Computed values

Compound; System; Method; Result
gaseous Li(allyl); name: (allyl)lithium; ωB97X-D3(BJ); "Hirshfeld charge on the Li atom 0.49 e; Hirshfeld charge on the allyl ligand -0.49 e"
gaseous Li(OAc)⁺; doublet, cation of: (acetato)lithium; ωB97X-D3(BJ); "Hirshfeld charge on the Li atom 0.72 e; Hirshfeld charge on the acetato ligand 0.28 e; Hirshfeld spin population on the Li atom 0.00; Hirshfeld spin population on the acetato ligand 1"